Calculated properties

HISS predicts that C-site Al in copper(I) dicyanamide (CuC₂N₃) in Cmcm, no. 63 (1 out of 12) has a theoretical maximum bandgap in the neighbourhood of the Fermi energy of 1.881 eV, a total spin magnetic moment of the cell of 1 Bohr magnetons and a largest atomic spin magnetic moment of 0.365 Bohr magnetons.
HSE06 predicts that the (112̄0) surface plane of Cs₂PdTeO₆ in P3̄m1, no. 164 (12.8 Å thick) has a ⟨dNN⟩ of 2.172 Å, a distance between the top and bottom atomic planes of the slab of 11.92 Å and a minimum nearest-neighbour distance of 1.916 Å.
rVV10 gives a 2D sheet of SbTeBr in P3m1, no. 156 (layer count 2) a mh* (harmonic average over directions) of 0.938 m₀.
PBEsol gives the (100) surface of In4AlPAs4 in I-4m2 (8.4 Å film) an EA of 4.00 eV.
HSE06 gives a neutral Se-on-Al antisite (site 1 of 2) in ZnAl2SeTe3 in P1 (35-atom cell) a theoretical E_gap (HOMO-LUMO) of 0.833 eV, a total spin magnetic moment of the cell of 1 Bohr magnetons and a largest atomic spin magnetic moment of 0.204 Bohr magnetons.
r²SCAN+D3(BJ) predicts that a 2D sheet of Bi₂PoSe₂ in R3m, no. 160 (1-layer-thick film) (remark: doubtful) has an EA of 5.06 eV.
PET-MAD-S 1.6 (machine-learned potential) gives Ag₃Ga₂ in R3̄, no. 148 an enthalpy of formation of 0.08 eV per atom.
r2SCAN gives Nb-site W (site 2 of 3) in ordered Ta₀.₂₅Nb₀.₇₅N in Amm2, no. 38 (1 out of 9) a lattice parameter along the a axis of 2.942 Å, a b of 5.746 Å, a unit-cell parameter c of 10.19 Å, an average of the 6 shortest interatomic distances from the doping site of 2.199 Å and a volume change per atom of -0.662 %.
PBEsol gives the (0 0 1) surface plane of Pt₈In in I4/mmm, no. 139 (5.9 Å thick) a theoretical band gap Eg of 0.00 eV.
WC predicts that C-site Ge (site 1 of 2) in Ta₄InC₃ in P6₃/mmc, no. 194 (16.7% Ge-doped) has a DOS within ~0.4 eV of EF of 0.406 states/eV per atom.
HSE06 predicts that the (0001) surface plane of Rb₂KAs in P6₃/mmc, no. 194 (10.7 Å thick) has a theoretical smallest valence-to-conduction band gap at the same k-point of 0.653 eV.
PET-OMat-S (machine-learned potential) predicts that the (0 1 0) surface plane of Sc₅Sb₄Se in Immm, no. 71 (8.6 Å thick) has a surface energy of 0.47 J/m2.